crystal & system & method & remark & out-of-plane d33,f of a substrate-clamped film [pm/V] \\
\hline
wurtzite AlN with Mg on 16.7% of the cation sites and Ta on 8.33% of the cation sites & (0001) film at -1% biaxial strain, one quasi-random Al36Mg8Ta4N48 cell, single domain & LDA & the same calculation in r2SCAN+rVV10 missed its lab check & 5.79 \\